Calculations on the reaction [C5H8O2]H* + RuO4 → [C5H8O2]ORuO2(OH)* at a full inhibitor layer of pivalic acid (bound by tBuCOOH → C5H9O2* + ½ H2; 3.9 per nm²) on TiN(100) (clean surface) (A = 1.78 nm², P = 10 Pa) with transition-state theory on rev-vdW-DF2//r2SCAN+rVV10 (remark: not checked against measurements; an unconfirmed saddle; each molecule is taken to wait as the bound ion; its electronic state is in doubt; the adsorbed precursor is ionized, so this holds only at about one per cell; the reference layer relaxed to a lower form; with estimated vibrations) yield a log10 of the rate constant from the adsorbed state in s⁻¹ at 250 °C of -3.2.
Calculations on the reaction O-H* + HfCp(OMe)3 → O-Hf(OMe)3* + CpH (HfCp(OMe)3 = (cyclopentadienyl)trimethoxohafnium) at a full inhibitor layer of acetic acid (bound by AcOH + OH* → C2H3O2* + H2O; 6.7 per nm²), less one molecule per cell, on amorphous HfO2 with 6.7 OH per nm² (1.19 nm² cell, gas at 10 Pa) with transition-state theory on rev-vdW-DF2//r2SCAN+rVV10 (remark: not checked against measurements; a surface atom is drawn up, over an unknown barrier; an unconfirmed saddle; one patch of a glass that a learned potential made; with estimated vibrations) yield a log10 of the rate constant from the adsorbed state in s⁻¹ at 250 °C of -6.8.
Calculations on the reaction [C7H7N]H* + Ru(EtCp)2 → [C7H7N]Ru(EtCp)* + EtCpH (Ru(EtCp)2 = bis(ethylcyclopentadienyl)ruthenium) at a full inhibitor layer of p-toluidine (bound by toluidine → C7H8N* + ½ H2; 4.0 per nm²), less one molecule per cell, on pristine Cu(111) (A = 1.48 nm², P = 10 Pa) with transition-state theory on rev-vdW-DF2//r2SCAN+rVV10 (remark: not checked against measurements; a lower path may exist; a spectator ligand has slipped on or left its metal; with estimated vibrations) yield a log10 of the rate constant from the adsorbed state in s⁻¹ at 250 °C of -7.9.
With transition-state theory on optB88-vdW//r2SCAN+rVV10, we obtain for the reaction Mo(cht)(CO)3 → C10H7MoO3* + H* (by C-H scission; Mo(cht)(CO)3 = tricarbonyl(cycloheptatriene)molybdenum) at a full inhibitor layer of butanal (bound by butanal → C4H7O* + ½ H2; 4.0 per nm²) on pristine W(110) (A = 1.48 nm², P = 10 Pa) (remark: not checked against measurements; with estimated vibrations) a log10 of the rate constant from the adsorbed state in s⁻¹ at 250 °C of -13.8.
With transition-state theory on ωB97M-V//r2SCAN+rVV10, we obtain for the reaction O-H* + HfCl4 → O-HfCl3* + HCl at a full inhibitor layer of phenylphosphonic acid (bound by PhPO3H2 + OH* → PC6H6O3* + H2O; 3.4 per nm²), less one molecule per cell, on a-SiO2 (4.1 OH/nm²) (A = 1.45 nm², P = 10 Pa) (remark: not checked against measurements; one patch of a glass that a learned potential made; the slab has a lower form; with estimated vibrations) a log10 of the rate constant from the adsorbed state in s⁻¹ at 250 °C of -0.4.
With transition-state theory on optB88-vdW//r2SCAN+rVV10, we obtain for the reaction HfCp(NMe2)3 → Hf(C5H5)(NMe2)2* + NMe2* (HfCp(NMe2)3 = (cyclopentadienyl)tris(dimethylamido)hafnium) at a full inhibitor layer of (dimethylamino)dimethyl(octyl)silane (bound by SiMe2(nOct)(NMe2) → SiC12H28N* + ½ H2; 1.9 per nm²), less one molecule per cell, on bare Ru(0001) (1.57 nm² cell, gas at 10 Pa) (remark: not checked against measurements; the inhibitors move aside, over an unknown barrier; the reference layer relaxed to a lower form; with estimated vibrations) a log10 of the rate constant from the adsorbed state in s⁻¹ at 250 °C of -9.9.
With transition-state theory on optB88-vdW//r2SCAN+rVV10, we obtain for the reaction O-[C6H11]* + MoCl5 → O-MoCl4* + [C6H11]Cl at a full inhibitor layer of 3-hexyne (bound by hexyne + H* → C6H11*; 2.7 per nm²), less one molecule per cell, on native oxide of tungsten, modeled as amorphous WO3 with 4.1 OH per nm² (A = 1.46 nm², P = 10 Pa) (remark: not checked against measurements; a higher saddle may lie on the way; from a constrained structure, not a true saddle; may be too low, as electrons probably enter the slab's coarsely sampled conduction band; one patch of a glass that a learned potential made; with estimated vibrations) a log10 of the rate constant from the adsorbed state in s⁻¹ at 400 °C of -10.8.
Calculations on the reaction RuO3(OH)* + H2 → RuHO2(OH)2* on disordered RuO2 layer on Ru(0001), with 3.8 OH per nm² (a model of ruthenium's native oxide), carrying the product of O-H* + RuO4 → O-RuO3(OH)* (A = 1.57 nm², P = 10 Pa) with transition-state theory on rev-vdW-DF2//r2SCAN+rVV10 (remark: not checked against measurements; its electronic state is in doubt; one patch of a glass that a learned potential made; the reference surface relaxed to a lower form; the surface rearranged as it relaxed; with estimated vibrations) yield a log10 of the rate constant from the adsorbed state in s⁻¹ at 250 °C of 3.7.
Calculations on the reaction MoO2Cl2 → MoOCl2(H)* + O* (in which the surface's Si-Ge bond parts, with what it took from the surface in brackets) at a full inhibitor layer of (dimethylamino)trimethylsilane (bound by SiMe3(NMe2) + H* → SiC3H9* + C2H7N; 3.3 per nm²), less one molecule per cell, on Si0.5Ge0.5(100) surface in which each Si–Ge dimer has OH on Si and H on Ge, with the OH alternating between the two sides of the row (A = 1.22 nm², P = 10 Pa) with transition-state theory on optB88-vdW//r2SCAN+rVV10 (remark: not checked against measurements; a structure isn't fully relaxed; from a constrained structure, not a true saddle; one random arrangement of the alloy; with estimated vibrations) yield a log10 of the rate constant from the adsorbed state in s⁻¹ at 400 °C of 2.2.
With transition-state theory on rev-vdW-DF2//r2SCAN+rVV10, we obtain for the reaction Ru(dmpd)2 → Ru(dmpd)* + dmpd* (Ru(dmpd)2 = bis(2,4-dimethylpentadienyl)ruthenium) on a-Al2O3 (7.2 OH/nm²) (A = 2.22 nm², P = 10 Pa) (remark: this method missed its lab check on sticking probabilities; a higher saddle may lie on the way; an approximate top, which may be no true saddle; one patch of a glass that a learned potential made; other bonds change too; the slab has a lower form; with estimated vibrations) a log10 of the rate constant from the adsorbed state in s⁻¹ at 250 °C of -14.7.
Calculations on the reaction N-H* + Ru(PhEt)(Et-chd) → N-Ru(PhEt)(Et-chd·H)* (Ru(PhEt)(Et-chd) = (1-ethyl-1,4-cyclohexadiene)(ethylbenzene)ruthenium) on amorphous Si2N2O slab bearing NH2 (1.7 nm⁻²), OH (3.4 nm⁻²) and NH (3.4 nm⁻²) (A = 1.18 nm², P = 10 Pa) with transition-state theory on ωB97M-V//r2SCAN+rVV10 (remark: r2SCAN+rVV10 missed its lab check on sticking probabilities; a lower path may exist; its edge-sharing tetrahedra may be unusually reactive; one patch of a glass that a learned potential made; the slab has a lower form; with estimated vibrations) yield a log10 of the rate constant from the adsorbed state in s⁻¹ at 250 °C of -5.3.
With transition-state theory on optB88-vdW//r2SCAN+rVV10, we obtain for the reaction [C4H7O]* + Hf(NMe2)4 → NMe2* + [C4H7O]Hf(NMe2)3* (Hf(NMe2)4 = tetrakis(dimethylamido)hafnium) at a full inhibitor layer of butanal (bound by butanal → C4H7O* + ½ H2; 6.1 per nm²), less one molecule per cell, on bare Co(0001) (1.47 nm² cell, gas at 10 Pa) (remark: not checked against measurements; from a constrained structure, not a true saddle; the reference layer relaxed to a lower form; with estimated vibrations) a log10 of the rate constant from the adsorbed state in s⁻¹ at 250 °C of -27.1.
With transition-state theory on optB88-vdW//r2SCAN+rVV10, we obtain for the reaction O-H* + Ru(EtCp)(dmpd) → O-Ru(dmpd)* + EtCpH (Ru(EtCp)(dmpd) = (2,4-dimethylpentadienyl)(ethylcyclopentadienyl)ruthenium) on β-Si3N4(0001) slab carrying 6.0 OH and 6.0 NH surface groups per nm² (A = 1.50 nm², P = 10 Pa) (remark: r2SCAN+rVV10 missed its lab check on sticking probabilities; the slab has a lower form) a log10 of the rate constant from the adsorbed state in s⁻¹ at 250 °C of -1.6.
With transition-state theory on optB88-vdW//r2SCAN+rVV10, we obtain for the reaction [C4H9S]* + Hf(NMe2)4 → NMe2* + [C4H9S]Hf(NMe2)3 (Hf(NMe2)4 = tetrakis(dimethylamido)hafnium) at a full inhibitor layer of butanethiol (bound by BuSH → C4H9S* + ½ H2; 5.0 per nm²), less one molecule per cell, on molybdenum (110) surface with an ordered (2×1) oxygen adlayer in three-fold hollows at half-monolayer coverage (A = 1.82 nm², P = 10 Pa) (remark: not checked against measurements; a higher saddle may lie on the way; an inhibitor lifts off the surface, over an unknown barrier; from a constrained structure, not a true saddle; the reference layer relaxed to a lower form; with estimated vibrations) a log10 of the rate constant from the adsorbed state in s⁻¹ at 250 °C of -23.4.
With transition-state theory on HSE06-D3(BJ)//r2SCAN+rVV10, we obtain for the reaction Mo(C6H6)2 → C12H11Mo* + H* (by C-H scission) on w-CoO(0001) with a bridging OH density of 5.7 × 10¹⁴ cm⁻² (Co native oxide model) (A = 1.40 nm², P = 10 Pa) (remark: r2SCAN+rVV10 missed its lab check on sticking probabilities; a lower path may exist; with estimated vibrations) a log10 of the rate constant from the adsorbed state in s⁻¹ at 250 °C of -8.1.